DFT results

| Crystal | Symmetry | System | Functional | Calculated electronic band gap [eV] |
|---|---|---|---|---|
| Bi₃PtNi | P2₁/m | -0.75% strain applied along the [001] axis | DFT-HSE06 | 0.00 |